First-principles data

Cl/Si(100)-(2×1) with Cl-Si-Si-Cl dimers, etch step (*O)(*Si)(*SiCl)SiCl + Cl2(g) → (*Si)(*SiCl)SiCl2 + *OCl (Cl2 breaking the Si-O back bond; O inserted in one of its back bonds), 1.18 nm² slab model / r²SCAN+rVV10 / change in perpendicular dipole moment per cell from the starting surface to the end of the step (positive towards the vacuum, any evolved gas removed): 0.01 e Å
clean Si(001)-2×1, strained by −1.5% in its plane, neutral C atom on Si's site, lateral cell size 2.29 nm² / r²SCAN+rVV10 / change in the cell's outward dipole (with C in the top atomic layer, from the slab with C in the ninth atomic layer): 0.06 e Å / change in the cell's outward dipole (with C in the second atomic layer, from the slab with C in the ninth atomic layer): -0.01 e Å / change in the cell's outward dipole (with C in the third atomic layer (between the dimer rows), from the slab with C in the ninth atomic layer): -0.02 e Å / change in the cell's outward dipole (with C in the third atomic layer (under a dimer row), from the slab with C in the ninth atomic layer): -0.01 e Å / change in the cell's outward dipole (with C in the fourth atomic layer (between the dimer rows), from the slab with C in the ninth atomic layer): -0.01 e Å / change in the cell's outward dipole (with C in the fourth atomic layer (under a dimer row), from the slab with C in the ninth atomic layer): 0.01 e Å
hydroxylated α-cristobalite SiO₂(101) (4.9 OH/nm², single silanols), etch step (*O)3Si(NH2) + HF(g) → (*O)2SiF(NH2) + *OH (HF breaking the Si-O back bond), 1.63 nm² slab model / r²SCAN+rVV10 / outward dipole moment of the cell with the products adsorbed, relative to the unreacted surface: -0.01 e Å
H/Ge(100)-(2×1) with H-Ge-Ge-H dimers, etch step (*Ge)2(*GeH)GeH + F(g) → (*Ge)2(*GeH)Ge• + HF(g) (F• taking H), 1.28 nm² slab model / r²SCAN+rVV10 / change in perpendicular dipole moment per cell from the starting surface to the end of the step (positive towards the vacuum, any evolved gas removed): -0.02 e Å
Si₀.₅Ge₀.₅(100)-2×1 with one Cl saturating the dangling bond of each dimer atom, etch step (*Ge)(*Si)GeCl2 + HCl(g) → (*Si)GeCl3 + *GeH (HCl breaking the Ge-Ge back bond; once the site has reacted with 1 HCl), at the Ge that starts bonded to Cl at 2.17, Cl at 2.18, Si at 2.41 and Ge at 2.45 Å, whose 2.45 Å bond breaks, 1.22 nm² cell / r²SCAN+rVV10 (remark: includes the strain of a crowded layer; one random arrangement of the alloy) / out-of-plane dipole change per cell at the transition state (relative to the surface before reaction, positive outwards): 0.07 e Å / charge q on the reacting Cl at the TS geometry by Hirshfeld partitioning: 0.01 e / charge q on the reacting H at the TS geometry by Hirshfeld partitioning: 0.01 e / outward dipole moment of the cell with the products adsorbed, relative to the unreacted surface: 0.00 e Å
β-Si₃N₄(0001) with a mixed termination of 6.0 NH₂ nm⁻² and 6.0 NH nm⁻², etch step (*N)2(*NH)SiH + HF(g) → (*N)2SiHF···*NH2 (HF adding across the Si-N back bond (to *NH)), 1.50 nm² slab model / r²SCAN+rVV10 / outward dipole moment of the cell with the products adsorbed, relative to the unreacted surface: -0.17 e Å
H-covered GaP(001)-2×2, reaction P2(g) → P2* (adsorption of a growth species), one H on each dimer, 1.18 nm² cell / r²SCAN+rVV10 / change in the cell's outward dipole (with the molecule adsorbed, from the slab before adsorption): -0.08 e Å
monolayer MoS2, with one top S in 16 missing, etch step F2(g) → F (on 1 S) + F (on 3 Mo) (F2 breaking its F-F bond), 1.40 nm² cell / r²SCAN+rVV10 / outward dipole moment of the cell with the products adsorbed, relative to the unreacted surface: -0.43 e Å
pristine amorphous InGaZnO₄, etch step COF2(g) → COF (on 1 Ga and 1 O) + F (on 2 Zn) (COF2 breaking its C-F bond), 1.16 nm² slab model / r²SCAN+rVV10 (remark: one patch of a glass that a learned potential made; the saddle covers only a later part of the step) / out-of-plane dipole change per cell at the transition state (relative to the surface before reaction, positive outwards): -0.15 e Å
amorphous Ta₂O₅ with a surface OH density of 4.7 nm⁻², reaction O-H* + HfCp(NMe2)3 → O-Hf(C5H5)(NMe2)2* + HNMe2 (first ligand exchange), lateral cell size 1.27 nm² / r²SCAN+rVV10 (remark: one patch of a glass that a learned potential made) / net change over the step in the simulation cell's out-of-plane dipole (positive outwards, initial surface to final surface, any gas-phase product removed): 0.33 e Å
slab of AlN(10-10) with one OH adsorbed at each top-layer Al site and one H at each top-layer N site, etch step *Al + *OH + HBr(g) → *Al-Br + H2O(g) (HBr turning OH into H2O), 0.93 nm² slab model / r²SCAN+rVV10 (remark: the surface is metastable, as it has a lower form) / change in perpendicular dipole moment per cell from the starting surface to the end of the step (positive towards the vacuum, any evolved gas removed): -0.18 e Å
H-covered Si(001)-2×1, strained by −1.5% in its plane, neutral Sn atom on Si's site, 2.29 nm² cell / r²SCAN+rVV10 / change in the cell's outward dipole (with Sn in the top atomic layer, from the slab with Sn in the ninth atomic layer): 0.01 e Å / change in the cell's outward dipole (with Sn in the second atomic layer, from the slab with Sn in the ninth atomic layer): 0.02 e Å / change in the cell's outward dipole (with Sn in the third atomic layer (between the dimer rows), from the slab with Sn in the ninth atomic layer): 0.02 e Å / change in the cell's outward dipole (with Sn in the third atomic layer (under a dimer row), from the slab with Sn in the ninth atomic layer): -0.02 e Å / change in the cell's outward dipole (with Sn in the fourth atomic layer (between the dimer rows), from the slab with Sn in the ninth atomic layer): 0.01 e Å / change in the cell's outward dipole (with Sn in the fourth atomic layer (under a dimer row), from the slab with Sn in the ninth atomic layer): -0.01 e Å
amorphous Si2N2O with 1.7 NH2, 3.4 OH and 3.4 NH per nm², etch step (*NH)2(*O)Si(OH) + HF(g) + HF(g) → (*NH)2(*O)SiF + HF(g) + H2O(g) (HF replacing OH, with a second HF as the proton's relay), at the Si that starts bonded to O at 1.62, O at 1.66, N at 1.70 and N at 1.73 Å, whose 1.62 Å bond breaks, 1.18 nm² cell / r²SCAN+rVV10 (remark: one patch of a glass that a learned potential made; one site of one small amorphous model; the saddle covers only a later part of the step; the surface is metastable, as it has a lower form) / out-of-plane dipole change per cell at the transition state (relative to the surface before reaction, positive outwards): -0.09 e Å / charge q on the reacting Si at the TS geometry by Hirshfeld partitioning: 0.55 e / charge q on the reacting O at the TS geometry by Hirshfeld partitioning: -0.21 e